crystal  symmetry  case  functional  remark  result
amorphous Al2O3 on β-Ga2O3(-201)  -  O atom (bonded to 3 Al at 1.73 to 1.86 Å; 2.4 Å from the defect's centre; 2.7 Å into the amorphous Al2O3 from the interface) at an O vacancy (charge 0; 4.4 Å into the amorphous Al2O3 from the interface) in a stack  PBEsol ΔSCF on HSE06 geometries  atoms' shifts narrowly missed their lab check; one small model of the interface; the glass has partly ordered; includes this model's interface dipole  O 1s core-level shift relative to the mean line in defect-free β-Ga2O3 0.13 eV; initial-state part of the O 1s shift (relative to the mean line inside the β-Ga2O3 without the defect) -0.45 eV; final-state (screening) part of the O 1s shift (relative to the mean line inside the β-Ga2O3 without the defect) 0.58 eV
oxygen interstitial near the heterointerface of an amorphous HfO2 film on amorphous In2O3  -  6.9 Å inside a-In2O3 from interface 1, coordinated by 2 O (q = +2) or 4 In (q = -2)  DFT-HSE06  one site in one model; the glass itself may hold the carrier; its depth differs with its charge; this method missed its lab check  defect level (0/-2) above E_V of a-HfO2 2.09 eV; CTL (0/-2) depth below the a-HfO2 CBM 3.47 eV
W  Im-3m, #229  periodically ordered alloy containing 1 Ag_W per 16 W lattice sites, W15Ag cell in Pm-3m, no net charge, uniaxial-stress tension in [100], other stress components zero  DFT-r2SCAN  -  volume strain ε_V in tension at ε = 1% 0.4 %; volume strain ε_V in tension at ε = 2.5% 1.0 %; volume strain ε_V in tension at ε = 5% 1.9 %; volume strain ε_V in tension at ε = 7.5% 2.8 %; volume strain ε_V in tension at ε = 10% 3.3 %; volume strain ε_V in tension at ε = 12.5% 3.7 %
TiSi2  Cmcm, #63  bismuth diffusion by exchange with a vacancy, on the Si site, paired with a V_Si, axes a < c < b, rich limits from the pure elements or spontaneous vacancy formation, competing phases ignored  DFT-r2SCAN  this method missed its lab check; diffusion in real samples may be far faster  activation energy of diffusion with equilibrium vacancies, Ti-rich 0.36 eV; activation energy of diffusion with equilibrium vacancies, Si-rich 1.07 eV